An added O atom (bonded to 3 Si at 1.78 to 1.85 Å; 1.5 Å into the 4H-SiC from the interface at the Si face (0001) of 4H-SiC) at a regular C-C bond with added O (charge +2; 0.9 Å into the 4H-SiC from the interface at the Si face (0001) of 4H-SiC) in a stack of SiO2 on 4H-SiC(0001) and (000-1) (model 4) was studied in HSE06 ΔSCF (remark: atoms' shifts narrowly missed their lab check; one small model of the interface; atoms move off their sites; the passivant doesn't stay bonded at the defect; a bond of the stack has broken; the named bond stays whole, and another breaks; includes this model's interface dipole), where its O 1s XPS peak shift toward higher binding energy from the average position inside the amorphous SiO2 before the defect is introduced equals 1.61 eV.
O interstitial defect in the vicinity of the monoclinic HfO2(001)/a-SiO2 interface (2.1 Å into the monoclinic HfO2 from interface 1, bonded to 1 O at charge +2, bonded to 1 Hf + 2 Si at charge -2) was studied in r2SCAN meta-GGA (remark: one site in one model; includes a wider rearrangement of the stack; the defect moves or rebonds away from this site; not converged with the cell's size; its depth differs with its charge; the same calculation in HSE06 missed its lab check), where its defect effective U parameter centered on charge state +1 equals -1.17 eV and its defect effective U parameter centered on charge state 0 equals 1.40 eV.
Within r²SCAN+rVV10, a Ca_Al center in ordered AlSb0.5As0.5 (#115) (ordered alloy) is found to have an unpaired-electron count n_unp at a net charge of 0 of 1 and an unpaired-electron count n_unp at a net charge of -1 of 0.0.
The reaction Hf* + 4 F* + 2 Si(CH3)3(OCH3)(g) → HfF2(OCH3)2(g) + 2 SiF(CH3)3(g) at the added Hf atom (originally bonded to 6 F) on HfF4(100) with one added HfF4 unit (1.52 nm² cell) was studied in r²SCAN+rVV10 (remark: this method missed its lab check on which materials etch), where its ΔE_overall per atom removed equals 1.83 eV.
Within harmonic transition-state theory on optB88-vdW//rev-vdW-DF2, the reaction Si2H6* + Br* → SiH3SiH2* + HBr* on Si-terminated NbSi2(10-12) precovered with 6.5 Br per nm² (1.53 nm² cell) (remark: the same calculation in rev-vdW-DF2 missed its lab check on clean surfaces' barriers; the surface itself rearranges; the layer rearranges into a higher form than its reference, and a lower one may exist; an adsorbed state may be short-lived; the barrier may be too high, as the path starts above the reactants' lowest state) is found to have a log₁₀(k_−1/s⁻¹), reverse step, per site with θ = 1 for each reacting adsorbate, T = 300 °C of -2.4.
Li_i–C_O in alpha-quartz SiO2 (charge 0, spin 1/2, about C1 symmetry, nucleus: O with 2 Si at 1.61 to 1.62 Å, 2.81 Å from the atom with the most spin) was studied in HSE06 hybrid DFT, where its ¹⁷O A-tensor eigenvalue of smallest magnitude equals -5.97 MHz, its ¹⁷O HFC principal value Aii (second largest in magnitude) equals -6.03 MHz, its oxygen-17 hyperfine interaction tensor eigenvalue farthest from zero equals -17.5 MHz and its core-polarization contribution to the ¹⁷O isotropic hyperfine coupling constant equals 2.81 MHz.
Within r²SCAN ΔSCF on r²SCAN+rVV10 geometries, a surface Rh atom (bonded to 9 Rh, and to C and Ni of the adsorbate; 0.1 Å above the adsorbate-free surface's top heavy atom) beside the adsorbed product of the step Ni(CO)4 → Ni(CO)3* + CO* on bare Rh(111) (coverage 1.01 per nm²) (remark: its lab check passed, but had no case like this; the product may have lower forms) is found to have a Rh 3d5/2 BE (vs. EF, one-point calibration to experiment) of 306.91 eV, a Rh 3d5/2 CLS relative to the substrate component of -0.31 eV, an initial-state contribution to the substrate-referenced rhodium 3d5/2 binding-energy shift of -0.46 eV and a final-state relaxation term in BE(Rh 3d5/2) − BE(substrate Rh 3d5/2) of 0.15 eV.
wurtzite AlN with Zn on 8.33% of the cation sites and Hf on 8.33% of the cation sites ((0001) film at -2% biaxial strain, one quasi-random Al40Zn4Hf4N48 cell, uniform polarization reversal through the layered hexagonal structure) was studied in r²SCAN+rVV10, where its cell volume per cation at the saddle point equals 19.37 Å3, its ratio of lattice constants c/a at the transition state equals 1.504 and its computed bandgap energy (at the transition state) equals 2.56 eV.
N_Si–C_Si in diamond cubic Si (#227) (spin state with total moment 1 μB for defect charge 0 and 0 μB for defect charge -1) was studied in DD-r²SCAN (remark: such values missed their lab check), where its photoluminescence linewidth at 0 K for recombination of a conduction-band electron with the defect in charge state 0 equals 0.15 eV and its emission FWHM at 0 K for hole capture in charge state -1 equals 0.15 eV.
A Cl atom (in Cl3Hf; bonded to Hf, and to Y of the surface; one of 2 alike) of reacted HfCl4 (split into Cl3Hf (on O and Y) and Cl (on Y)) on hydroxylated bixbyite Y2O3(111) surface with 3.1 bridging OH groups per nm² (at a coverage of 0.52/nm²) was studied in HSE06 ΔSCF on r²SCAN+rVV10 geometries (remark: its lab check passed, but had no case like this; other products may be lower), where its Cl 2p3/2 core-level binding energy (CLBE, from the surface's pre-adsorption vacuum level, aligned to one measured peak) equals 202.14 eV.
Within harmonic transition-state theory on rev-vdW-DF2, the surface reaction H2O* → OH* + H* on the (111) face of iridium at an initial methylcyclopentadienyl (MeCp) coverage of 1.9 nm⁻² (A = 1.61 nm²) (remark: this method missed its lab check on clean surfaces' barriers) is found to have a base-10 logarithm of the forward reaction rate constant in s⁻¹ at 200 °C of 5.2, a base-10 logarithm of the forward reaction rate constant in s⁻¹ at 300 °C of 6.2, a base-10 logarithm of the forward reaction rate constant in s⁻¹ at 400 °C of 6.9 and a log₁₀(k_−1/s⁻¹), reverse step, per site with θ = 1 for each reacting adsorbate, T = 300 °C of 8.0.
Within r2SCAN meta-GGA, one impact of a neutral 50 eV Ar atom on hydroxylated monoclinic HfO2(-111), with 2.3 terminal OH, 2.3 bridging OH and 2.3 H2O per nm² (straight down the normal, aimed 1.16 Å off the H atom sitting 0.2 Å above the top and 1.18 Å off the O atom sitting 0.3 Å below the top, slab at 0 K, at the point of strongest force on the projectile) (remark: not checked against measurements; one trajectory, not a mean) is found to have a system potential energy measured from that of the unperturbed target and the free projectile of 28.17 eV.
A Ga atom (bonded to 4 O; 3.84 Å from the defect) at an O vacancy (charge +2; the missing O was bonded to 1 Ga and 3 Zn; nearest metals Ga at 2.2 Å, Zn at 2.7 Å, Zn at 2.8 Å, Zn at 2.8 Å and Zn at 3.1 Å) in amorphous gallium zinc oxide with an atomic Ga:Zn ratio of 1:1 was studied in r2SCAN meta-GGA (remark: such values missed their lab check; a learned potential made the glass; includes a lasting rearrangement of the glass), where its ⁷¹Ga quadrupole coupling C_Q (eQV_zz/h) equals 17.8 MHz and its asymmetry parameter of the nuclear quadrupole interaction equals 0.70.
Within r2SCAN meta-GGA, scandium-doped ZrO2 in the polar Pca2_1 phase, Sc on 12.5% of cation sites with compensating V_O on 3.12% of O sites ((001) film with εxx = εyy = +2% in the film plane, one Zr28Sc4O62 SQS supercell, homogeneous reversal, former spacer layers carrying the polarization afterwards and former polar layers acting as spacers) (remark: the same calculation in r2SCAN+rVV10 missed its lab check; the polar phase is strongly distorted; real films switch at far lower fields) is found to have a theoretical intrinsic coercivity from the steepest slope of the polarization-reversal path, forward of 4.1 MV/cm and an Ec,int from the path's maximum slope, backward direction of 1.9 MV/cm.
Within r2SCAN meta-GGA, one bromine atom introduced into the amorphous TiSi structure (averaged over cells, excluding ZPE) (remark: not checked against measurements; a saddle's energy may be too low, if the glass itself settled; an unconverged hop may be higher; the chain of hops may not join up in DFT; for H in metallic glasses such barriers are mostly above the measured ones; a learned potential made the glass) is found to have an activation energy of permeability (per atom, from Br2 gas) of 3.45 eV.
Within HSE06 on r²SCAN geometries, a Zn atom (bonded to 4 O at 1.89 to 2.14 Å) in amorphous In-Ga-Zn oxide (In:Ga:Zn = 3:2:1) (defect-free, quenched sample 3) (remark: such values missed their lab check; a learned potential made the glass) is found to have a ⁶⁷Zn quadrupolar coupling constant C_Q of 27.7 MHz.
the second transition state for cleavage of the Ge–O bond in the GeO2 cluster model Ge(OH)F2-OGe(OH)3 by HF2⁻ in water (3 further explicit waters, etchant at 1 mol/L, associative path; at this point: Ge-F forms and H transfer) was studied in B3LYP-D4/C-PCM, where its unsigned wavenumber of the imaginary mode equals 72 cm^-1.
Within ωB97M-V//r²SCAN+rVV10, the ligand transfer F* + SOCl2 → Cl* + SOFCl, which hands Cl to a top Ga atom (originally bonded to 5 F) on GaF3(01-12) at its fivefold site (cell area 2.01 nm²) (remark: not checked against measurements; the ligand ends on another atom) is found to have an E_rxn, isolated reactants to isolated products of -0.42 eV and an energy change on desorption of the gaseous product of 0.49 eV.
Ti on Hf's site next to interstitial H in HfZrO4 (Pc) (polar orthorhombic phase, Hf and Zr in alternate (001) planes, charge -3, spin 1, about C1 symmetry, nucleus: Zr with 7 O at 2.07 to 2.34 Å, 3.4 Å from the atom with the most spin) was studied in DD-PBE0 on HSE06 geometries, where its Voronoi atomic spin population ρ equals 0.018 electrons.
Within ωB97M-V/C-PCM//B3LYP-D4, the Si–Si bond-breaking reaction of NH4⁺/F⁻ with Si(SiH3)3-SiH3, a cluster model for silicon, in water (direct mechanism with no adduct intermediate, 3 additional explicit waters, preformed etchant complex at 1 mol/L) (remark: this method missed its lab check; the change with temperature is unreliable) is found to have a log10 k (Eyring, per bond, k in s⁻¹, 80 °C, 1 M preassociated etchant) of -8.4.
An O atom (bonded to 2 In and 1 Ga; 3.93 Å from the defect) at interstitial H (charge +1; as a hydroxyl; nearest metals In at 2.4 Å, In at 2.4 Å, In at 3.0 Å, Ga at 3.1 Å and Ga at 3.1 Å) in amorphous In-Ga oxide (In:Ga = 2:1) was studied in r2SCAN meta-GGA (remark: not checked against measurements; a learned potential made the glass; without the cell's charged background, about 0.2 eV higher per unit of positive charge; with the core hole its sign may differ), where its O 1s binding energy shift without final-state effects, relative to the O average in the defect-free film equals -0.42 eV and its change in the atom's initial-state O 1s binding energy on introducing the defect equals -0.02 eV.
The removal of one surface atom as AlF3(g) on F-substituted α-Al2O3(0001) (initially bare, 7.3 O replaced per nm², 2 F per replaced O) (cell area 1.37 nm²) was studied in RPBE//r²SCAN+rVV10 (remark: not checked against measurements; a rebuilt layer, which a real surface needn't reach; an upper bound), where its energy required for removal at the least strongly held site found, any ligands being taken from the surface equals 1.42 eV.
An O atom (bonded to 2 In, 1 Ga and 1 Zn; 2.76 Å from the defect) at interstitial H (charge -1; as H on metal; nearest metals Zn at 1.7 Å, In at 1.8 Å, Zn at 2.8 Å, Ga at 3.1 Å and In at 3.2 Å) in non-crystalline In–Ga–Zn oxide with [In]:[Ga]:[Zn] = 3:1:1 was studied in r2SCAN meta-GGA (remark: not checked against measurements; a learned potential made the glass; usually not the lowest form at this charge; without the cell's charged background, about 0.2 eV higher per unit of positive charge; with the core hole its sign may differ), where its O 1s binding energy shift without final-state effects, relative to the O average in the defect-free film equals 0.42 eV and its change in the atom's initial-state O 1s binding energy on introducing the defect equals 0.17 eV.
Interstitial vanadium in ZrB2 (#191) was studied in r2SCAN meta-GGA, where its QTAIM atomic charge q(V) equals 0.57 e, its atomic magnetic moment of vanadium equals 0 Bohr magnetons, its relaxation volume ΔV_rel equals 21.4 Å3, its d_min(V-Zr) equals 1.90 Å and its d_min(V-B) equals 2.09 Å.
Within ωB97M-V//ωB97X-D3(BJ), the gas-phase dissociation Zr(SiMe3)(OMe)3⁻ → Zr(OMe)3⁻ + SiMe3 (remark: not checked against measurements; the ion is at best metastable; a dipole-bound anion wouldn't show in this basis) is found to have a ΔE_diss(0 K) of 2.28 eV.
polar orthorhombic (Pca21) Hf0.5Zr0.5O2 with N on 3.12% of the anion sites and compensating vacancies on 1.56% of the O sites ((111) film at +2% biaxial strain, one quasi-random Hf16Zr16O61N2 cell, uniform polarization reversal with the polar and spacer layers swapping roles) was studied in HSE06 on r²SCAN+rVV10 geometries, where its computed bandgap energy (at the transition state) equals 4.42 eV.
Within harmonic transition-state theory on optB88-vdW//rev-vdW-DF2, the reaction Al(CH3)2Cl* → Al(CH3)2* + Cl* on Al-terminated RuAl(100) precovered with 3.1 (Cp) per nm² (A = 1.61 nm²) (remark: the same calculation in rev-vdW-DF2 missed its lab check on clean surfaces' barriers; the barrier may be far too high, as the top wasn't joined to the reactant; no saddle, as the path falls straight to the products; may be too fast, as any rise to the separated fragments isn't counted) is found to have a base-10 logarithm of the forward reaction rate constant in s⁻¹ at 200 °C of 2.1, a base-10 logarithm of the forward reaction rate constant in s⁻¹ at 300 °C of 3.4 and a base-10 logarithm of the forward reaction rate constant in s⁻¹ at 400 °C of 4.3.
An O atom (of a hydroxyl; neighbours Ga at 1.93 Å (which has 4 O), Zn at 2.07 Å (4 O), Zn at 2.31 Å (5 O); H at 0.969 Å; 0.97 Å from the defect) at interstitial H (charge +1; as a hydroxyl; nearest metals Ga at 2.5 Å, Zn at 2.6 Å, Zn at 2.9 Å, Zn at 2.9 Å and Zn at 3.0 Å) in amorphous gallium zinc oxide with an atomic Ga:Zn ratio of 1:5 was studied in HSE06 on r²SCAN geometries (remark: such values missed their lab check; a learned potential made the glass), where its C_Q(¹⁷O) equals -6.79 MHz and its asymmetry parameter of the nuclear quadrupole interaction equals 0.51.
One CO molecule in amorphous phase of As2Se3 (saddle point at a single cell's diffusion bottleneck, whose center is 1.31 Å from the closest atom of the guest-free glass, closest contact d(O–As) = 2.96 Å) was studied in r²SCAN+rVV10 (remark: a learned potential made the glass; a lower path may be missing), where its highest harmonic vibrational wavenumber of the guest in the rigid glass equals 2060 cm^-1, its harmonic vibrational frequency of the guest's 2nd highest mode with the glass atoms frozen equals 250 cm^-1, its harmonic vibrational frequency of the guest's 3rd highest mode with the glass atoms frozen equals 190 cm^-1, its 4th highest harmonic normal-mode frequency of the gas species with the glass network fixed equals 170 cm^-1 and its 5th highest harmonic normal-mode frequency of the gas species with the glass network fixed equals 130 cm^-1.
Within PBEsol ΔSCF on r²SCAN+rVV10 geometries, a surface W atom (bonded to 10 W, and to C and Co of the adsorbate; level with the adsorbate-free surface's top heavy atom) beside the adsorbed product of the step Co(C5H5)(CO)* → Co(C5H5)* + CO* (earlier: CoCp(CO)2 dissociates at its bond to CO) on bare W(110) slab (at a coverage of 0.88/nm²) (remark: its lab check passed, but had no case like this; the product may have lower forms) is found to have a W 4f7/2 BE (vs. EF, one-point calibration to experiment) of 31.31 eV and a W 4f7/2 CLS relative to the substrate component of -0.08 eV.
A H_i center in ordered Mg0.25Zn0.75Se (#215) (ordered alloy) was studied in r²SCAN with HSE06 band edges (remark: a lower state may be missing; the host's gap may be too narrow), where its transition level (+/−) above Ev equals 1.74 eV and its transition level (+/−) below Ec equals 0.90 eV.
Within DFT (PBEsol), Pca2₁ ZrO2 with 6.25% Nb on cation sites and 3.12% N on anion sites (0 GPa, one Zr30Nb2O62N2 quasirandom supercell, lowest of the unconstrained ferroelectric switching paths found, 32 formula units) (remark: not checked against measurements; its saddle is one of uniform reversal) is found to have a polarisation switching barrier of 36.3 meV per formula unit.